DFT results

GGA-PBEsol predicts that In$_{2}$BP$_{2}$As (I$\bar{4}$m2) has a bulk modulus of 80 GPa.
MS2 gives Cs2InF5 (P4/mmm) a theoretical band gap of 5.48 eV.